1. TaCo2 [Fd-3m], As substituting for Co, 1 in 16: optB86b-vdW density of states within about 0.4 eV of the Fermi energy 1.286 states/eV per atom, total spin moment m$_s$ of the cell 0.002 μ_B, maximum local spin moment 0.001 μ_B
2. Y3Sb2S [P-3m1]: HSE06 computed bandgap energy 0.00 eV
3. Br1 H4 I1 Li2 O2 [Pmm2], neutral iodine on the bromine site (I$_{\mathrm{Br}}$), 40-atom cell, from the pure elements: LAK (remark: doubtful: it includes the strain energy of another functional's geometry) ΔE$_f$ 0.69 eV
4. Hf2 N3 Ti2 [C2/m]: PBEsol compression modulus 230 GPa
5. Au2 Nb1 [I4/mmm], (001)-oriented surface, 12.1 Å film: PBEsol surface energy σ 1.28 J m-2
6. tetragonal perovskite strontium hafnium oxide, substitutional zirconium impurity at the hafnium site (Zr$_{\mathrm{Hf}}$), 1 in 8: r2SCAN (remark: doubtful) substitutional energy 0.30 eV
7. Hf1 Ra1 S3 [Amm2]: HSE06 computed maximum gap around the Fermi energy 1.443 eV, computed E$_{gap}$ (HOMO-LUMO) 1.443 eV
8. Au5 Pt4 [I4/mmm], (110)-oriented surface, 18.1 Å film: HSE06 density of states within about 0.2 eV of the Fermi energy 0.499 states/eV per atom
9. Ga1 Rh2 V1 [P4/mmm]: HSE06 density of states within about 0.4 eV of the Fermi energy 0.503 states/eV per atom
10. Ti2Rh3, (001) film, about 8 Å thick: r2SCAN workfunction 4.34 eV
11. Br1 Rh1 Te1 [P2$_1$/m]: r2SCAN+D3(BJ) (remark: doubtful) hole effective mass (harmonic mean over directions) 0.762 m_e
12. Cl2 H12 O6 Sr1 [P321], substitutional tellurium impurity at the chlorine site (Te$_{\mathrm{Cl}}$), 1 in 4: r2SCAN substitutional energy 3.44 eV
13. Au2 Sn2 Sr3 [C2/m]: optPBE-vdW density of states within about 0.2 eV of the Fermi energy 0.465 states/eV per atom
14. Pd5 Sb1 Ti1 [P4/mmm], neutral palladium on the antimony site (Pd$_{\mathrm{Sb}}$), 28-atom cell: r2SCAN density of states within about 0.4 eV of the Fermi energy 0.268 states/eV per atom
15. Pd3 Pt4 Si8 Ti1 [Pm], substitutional ruthenium impurity at the platinum site (Ru$_{\mathrm{Pt}}$) (site 3 of 4), 1 in 8: r2SCAN substitutional energy 0.02 eV
16. Hg1 Sb2 [I4$_1$/amd]: HSE06 (remark: doubtful) density of states within about 0.2 eV of the Fermi energy 0.301 states/eV per atom
17. Au5 Sc1 [P-62m]: PBEsol density of states within about 0.4 eV of the Fermi energy 0.492 states/eV per atom
18. LaRh2GaGe [I4mm], Zn substituting for Ga, 1 in 5: HSE06 substitutional energy 0.88 eV
19. MgCd2STe2 [P3m1], (11-20) surface, 6.6 Å film: r2SCAN+D4 E$_{vac}$ − E$_{CBM}$ 3.59 eV
20. FePt2 [I4/mmm], (001) surface, 11.3 Å film: MS1 workfunction 5.20 eV
21. Cs2SrZn2Se4 [C2/m]: MACE-MPA-0+D3(BJ) (machine-learned potential) (remark: without LO-TO splitting) highest phonon wavenumber at q = 0 (without LO–TO splitting) 213 1/cm
22. Ra2SrPo3 [P-3m1], (10-10) surface, 17.4 Å film: PBEsol computed bandgap energy 0.73 eV
23. Rh3 W1 [P6$_3$/mmc], (10-10)-oriented surface, 14.1 Å film: TM computed bandgap energy 0.00 eV
24. Co1 Mo1 Ru5 [P3m1]: r2SCAN (remark: doubtful) shear modulus (VRH average) 146.2 GPa, isotropic Young's modulus in the Voigt–Reuss–Hill (VRH) scheme 376.0 GPa, stiffness matrix element C11 495.8 GPa, stiffness matrix element C12 215.4 GPa, stiffness matrix element C13 171.4 GPa, stiffness matrix element C33 528.8 GPa